DFT results

We ran r²SCAN+rVV10 on Ag$_{2}$Br$_{4}$Zn in #121 and found that its average QTAIM charge of Ag is 0.48 e, its average QTAIM charge of Zn is 1.02 e and its average QTAIM charge of Br is -0.50 e.
When CsCrVCl6 in P312 is calculated with r²SCAN+U+rVV10, the average QTAIM charge of Cs is 0.90 e, the average QTAIM charge of Cr is 1.66 e, the average QTAIM charge of V is 1.47 e and the average QTAIM charge of Cl is -0.67 e.
When La2AuGa10 in I4/mmm is calculated with DFT-r2SCAN, the average QTAIM charge of La is 1.50 e, the average QTAIM charge of Au is -1.14 e and the average QTAIM charge of Ga is -0.19 e.
When Sc$_{3}$Sn$_{2}$Y$_{2}$ in #12 is calculated with DFT-r2SCAN, the average QTAIM charge of Y is 1.33 e, the average QTAIM charge of Sc is 0.79 e and the average QTAIM charge of Sn is -2.51 e.
We ran DFT-r2SCAN on In$_{2}$LaMg in #123 and found that its average QTAIM charge of La is 1.12 e, its average QTAIM charge of Mg is 1.10 e and its average QTAIM charge of In is -1.11 e.
We ran DFT-r2SCAN on AlAu$_{5}$Sr in #119 and found that its average QTAIM charge of Sr is 1.45 e, its average QTAIM charge of Au is -0.61 e and its average QTAIM charge of Al is 1.58 e.
When Rh$_{2}$Sb$_{2}$ScV in #31 is calculated with DFT-r2SCAN, the average QTAIM charge of Sc is 1.58 e, the average QTAIM charge of V is 1.20 e, the average QTAIM charge of Rh is -1.21 e and the average QTAIM charge of Sb is -0.18 e.
When sodium carbide (Na$_{2}$C$_{2}$) in #71 is calculated with DFT-r2SCAN, the average QTAIM charge of Na is 0.85 e and the average QTAIM charge of C is -0.85 e.